compound	space group	method	remark	lowest Γ-point phonon frequency excluding acoustic modes (imaginary reported as negative) [cm-1]
AgSn2Sb	R-3m	MACE-MPA-0 (machine-learned potential)	-	55.92
WMnGaC	P-6m2	PET-OMat-S (machine-learned potential)	-	62.47
TaNb5P6	Amm2	PET-OMat-S (machine-learned potential)	-	109.3
Zr2S2SeTe	P2_1/m	PET-OMat-S (machine-learned potential)	doubtful: it relaxed to a cell whose proportions differ from the given one's by over 8%	34.22
Ta5Nb4	Fmmm	GGA-PBEsol	-	87.27
SrInCuS2Se	Cmcm	PET-OMat-S (machine-learned potential)	-	29.89
Hf6RuRh	I4/mmm	GGA-PBEsol	-	86.89
Ca2NbO4	I4/mmm	SevenNet-0 (machine-learned potential)	-	-88.28